Calculated properties

cubic YNi3Fe4O12 (Im-3) / DFT-r2SCAN (remark: the magnetic order is undecided) / net spin moment 0.65 μB per atom
hexagonal CsZnSb (P63/mmc) / r²SCAN+rVV10 / density 4.97 g/cm^3 / decomposition energy ΔEd (compound minus competing phases) -80 meV per atom / cohesive energy Ec 2.26 eV atom⁻¹
Li4BiSe2I3 (R3m) / r²SCAN+D4 / density 4.47 g/cm^3
tetragonal TiBeAs (P4/nmm) / DFT-r2SCAN / net spin moment 0.00 μB per atom
monoclinic RbAcGeSe4 (P21) / r²SCAN+rVV10 / density 5.27 g/cm^3 / cohesive energy Ec 4.21 eV atom⁻¹
cubic La3Cu3Bi4 (I-43d) / DFT-r2SCAN / cell volume per atom 25.6 Å3/atom
Cs3Rb2Br2Cl3 (P4/mmm) / r²SCAN+rVV10 / theoretical energy gap 5.26 eV
hexagonal Np2Ti (P6/mmm) / DFT-r2SCAN / density 15.25 g/cm^3 / decomposition energy ΔEd (compound minus competing phases) 15 meV per atom / cohesive energy Ec 4.45 eV atom⁻¹ / electronic DOS g(EF) 0.85 per eV per atom
rhombohedral Na5Au13 (R3m) / DFT-r2SCAN / net spin moment 0.00 μB per atom
hexagonal Ca2ThAl6 (P6/mmm) / DFT-r2SCAN / cell volume per atom 22.8 Å3/atom
cubic NaPtSb (P213) / DFT-r2SCAN / net spin moment 0.00 μB per atom
tetragonal Lu2Fe2Ga11 (I4/mmm) / DFT-r2SCAN / density 8.16 g/cm^3 / decomposition energy ΔEd (compound minus competing phases) 95 meV per atom / cohesive energy Ec 3.52 eV atom⁻¹ / electronic DOS g(EF) 0.41 per eV per atom
hexagonal Nb2Ni3Ge (P63/mmc) / DFT-r2SCAN / formation enthalpy -0.38 eV atom⁻¹
orthorhombic KBa2LaS4 (Cmmm) / DFT-HSE06 / theoretical minimum direct band gap 3.28 eV
tetragonal Zr3Te (I-4) / DFT-r2SCAN / theoretical energy gap 0.00 eV
tetragonal La3Ta2P2N4 (I4/mmm) / DFT-r2SCAN / density 7.80 g/cm^3 / decomposition energy ΔEd (compound minus competing phases) 50 meV per atom / cohesive energy Ec 6.43 eV atom⁻¹ / electronic DOS g(EF) 0.15 per eV per atom
monoclinic Mn2TiVO6 (Pc) / DFT-r2SCAN (remark: the magnetic order is undecided) / net spin moment 0.10 μB per atom
tetragonal LiAgIn2Se4 (I-4) / DFT-r2SCAN / r2SCAN high-frequency relative permittivity 6.43
triclinic CrVO2F4 (P1) / r²SCAN+rVV10 / cell volume per atom 11.3 Å3/atom
Ni10H (P4/m) / DFT-r2SCAN / theoretical energy gap 0.00 eV
LuFe12 (I4/mmm) / DFT-r2SCAN / maximum atomic magnetic moment μ_max 2.88 μ_B / saturation magnetic polarisation Js 2.10 T / Fermi-level spin polarization magnitude 50 % / energy of the lowest non-ferromagnetic order relative to the ferromagnetic state 195 meV per magnetic atom
rocksaline MgMoN2 / DFT-r2SCAN / theoretical minimum direct band gap 2.04 eV
trigonal RbCd2Bi2 (P-3m1) / DFT (LDA) / density 7.26 g/cm^3 / electronic DOS g(EF) 0.46 per eV per atom
cubic V3IrC (Pm-3m) / DFT-r2SCAN / formation enthalpy -0.44 eV atom⁻¹